First-principles data

With transition-state theory on r2SCAN+rVV10 (no better than guessing on published processes), we obtain for the initial uptake of tetrakis(dimethylamido)hafnium after the inhibitor 3-hexyne (100 Pa; a layer with a one-molecule gap in each cell wherever it stays) on W(110) (bare) versus the hydroxylated monoclinic ZrO₂(1̄11) surface (4.5 bridging OH groups per nm²) (precursor supplied at 10 Pa) (remark: this method missed its lab check on sticking probabilities; first steps on ideal surfaces, not a film's selectivity; this approach missed its lab check on selectivity; uptake on W(110) is rough; uptake on ZrO2 is rough) a log10 of the uptake rate on W(110) over that on ZrO2 (150 °C) of -7.4, a log10 of the uptake rate on W(110) over that on ZrO2 (250 °C) of -8.1 and a log10 of the uptake rate on W(110) over that on ZrO2 (350 °C) of -8.4.